crystal, symmetry, system, theory, remark, result
Pd adatom on a Fe2P-type Pd2Si(11-21) surface terminated by both Pd and Si atoms, -, lowest-energy displacement pattern found for the top atoms in the termination's own unit cell, r²SCAN + transition-state theory with r²SCAN vibrations, "this method missed its lab check on pure metals' adatoms; the vibrations may not be converged with the k-points; the crystal distorts easily, so it may depend on the cell; may be far off, as the crystal is nearly unstable; the path runs obliquely to this direction", "log10 of the defect diffusion coefficient in cm²/s at 300 °C perpendicular to [11-2] -7.7; log10 of the surface mass-transport diffusivity δD (cm³/s) at 100 °C across [11-2], stoichiometric crystal -29.9; log10 of the surface mass-transport diffusivity δD (cm³/s) at 300 °C across [11-2], stoichiometric crystal -22.5; log10 of the surface mass-transport diffusivity δD (cm³/s) at 400 °C across [11-2], stoichiometric crystal -20.4"
Ni2Al3, P-3m1, Al vacancy, PBEsol + transition-state theory with r²SCAN vibrations, the same calculation in r2SCAN missed its lab check on diffusion in compounds, log10 of the defect diffusion coefficient along the c axis in cm²/s at 300 °C -10.7
TiSi2, Fddd, "native Ti interstitial, axes labelled so that c > b > a", r²SCAN + transition-state theory with r²SCAN vibrations, this method missed its lab check on diffusion in compounds, log10 of the defect diffusion coefficient along the c axis in cm²/s at 300 °C -10.3
the Rh adatom on Rh/Si-terminated B20 RhSi(100), -, "ideal cut, lowest-energy termination", RPBE + transition-state theory with r²SCAN vibrations, the same calculation in r2SCAN missed its lab check on pure metals' adatoms; a lower path may exist, "log₁₀ D for surface migration of the defect along the faster of two orthogonal directions at 300 °C (D in cm²/s) -9.2; common logarithm of the thickness–diffusivity product δD (cm³/s) for surface mass transport at 100 °C, stoichiometric crystal, faster of two perpendicular surface directions -35.8; common logarithm of the thickness–diffusivity product δD (cm³/s) for surface mass transport at 300 °C, stoichiometric crystal, faster of two perpendicular surface directions -26.5; common logarithm of the thickness–diffusivity product δD (cm³/s) for surface mass transport at 400 °C, stoichiometric crystal, faster of two perpendicular surface directions -24.0"